First-principles data

formula  case  theory  remark  energy of molecular adsorption, with negative values meaning bound [eV]
bare Ru(0001)  tricarbonyl(trimethylenemethane)ruthenium adsorbed on a full inhibitor layer of 1-octanethiol (bound by OctSH → C8H17S* + ½ H2; 5.7 per nm²), less one molecule per cell,, 1.57 nm² cell  r²SCAN+rVV10  not checked against measurements; the reference layer relaxed to a lower form  -0.38